Computed values

compound	space group	method	result
BiThTe	P4/nmm	r2SCAN+rVV10	ρ_calc 10.13 g/cm³; signed distance to the hull of all other phases (positive above) -33 meV per atom; atomization energy per atom 4.92 eV atom⁻¹; total DOS at the Fermi energy 0.48 per eV per atom
Bi₂TaO₅F	Pc	DFT-r2SCAN	atomic volume 13.6 Å³ per atom
filled skutterudite GdFe₄P₁₂	-	DFT-r2SCAN	magnetic moment per atom 0.37 Bohr magnetons per atom
Rh₂ZrGa	I4/mmm	DFT-PBE	atomic volume 15.8 Å³ per atom
KSrCoF₆	C2/m	r2SCAN+U	calculated Eg 3.46 eV
CaAl₂O₃(TeO₃)	R3	DFT-r2SCAN	magnetic moment per atom 0.00 Bohr magnetons per atom
Ni₉O₁₀	Cmmm	r2SCAN+U	atomic volume 9.4 Å³ per atom
AgFe(SO₄)₂	C2/m	DFT-r2SCAN	magnetic moment per atom 0.00 Bohr magnetons per atom